Calculated properties

According to DFT (PBE), PaO2F (P-3m1) has a net moment of 0.0 μB per atom. According to HSE06+D3, ZrNF (Pmmn) has a net moment of 0.0 μB per atom. At the r2SCAN meta-GGA level, Li3AgCl4 (Cmmm) shows a net moment of 0.0 μB per atom. At the r2SCAN meta-GGA level, the calcium aluminum oxide CaAl2O4 (P2/m) shows a net moment of 0.0 μB per atom. At the r2SCAN meta-GGA level, Zr2AsTe2 (R-3m) shows a net moment of 0.0 μB per atom. At the r2SCAN+rVV10 level, NbIO6 (P312) shows a net moment of 0.0 μB per atom. At the r2SCAN meta-GGA level, In2Zr4N5 (P-3m1) shows a net moment of 0.0 μB per atom. According to r2SCAN+D4, the copper tantalum telluride Cu3TaTe4 (P-43m) has a net moment of 0.0 μB per atom. At the optB86b-vdW level, GaAlPSe (R3m) shows a net moment of 0.0 μB per atom. At the r2SCAN+rVV10 level, K2ZrBr2Cl4 (P4/mnc) shows a net moment of 0.0 μB per atom. At the r2SCAN+rVV10 level, Na3LiSi2O6 (P21) shows a net moment of 0.0 μB per atom. According to r2SCAN meta-GGA, the Mo-Ga-Al compound MoGaAl4 (C2221) has a net moment of 0.0 μB per atom. At the r2SCAN meta-GGA level, the strontium magnesium zirconium oxide Sr3MgZrO6 (R-3c) shows a net moment of 0.0 μB per atom. According to r2SCAN meta-GGA, the magnesium tantalum boride MgTaB4 (P6/mmm) has a net moment of 0.0 μB per atom. According to r2SCAN meta-GGA, the thorium ruthenium boride ThRu2B2 (Fddd) has a net moment of 0.0 μB per atom. At the r2SCAN meta-GGA level, half-Heusler MnIrSb (F-43m) (remark: the magnetic order is undecided) shows a net moment of 1.1 μB per atom. Measurements on MnIrSb (F-43m) find a saturation moment per atom of 1.27 μB (C1_b half-Heusler). At the r2SCAN meta-GGA level, the potassium cerium oxide K2CeO3 (C2/m) shows a net moment of 0.0 μB per atom. According to r2SCAN meta-GGA, Ra2Rh5B4 (Fmmm) has a net moment of 0.0 μB per atom. At the r2SCAN+rVV10 level, the zinc nickel fluoride ZnNiF6 (P-31c) shows a net moment of 0.0 μB per atom. According to r2SCAN meta-GGA, full-Heusler ScNi2Sn has a net moment of 0.0 μB per atom. According to DFT-LDA, SrYPd2 (Pmmn) has a net moment of 0.0 μB per atom. At the r2SCAN+rVV10 level, chalcopyrite MgSiP2 shows a net moment of 0.0 μB per atom. At the r2SCAN+rVV10 level, La2TeS2 (Immm) shows a net moment of 0.0 μB per atom. At the r2SCAN+D4 level, ThNAt (P4/nmm) shows a net moment of 0.0 μB per atom.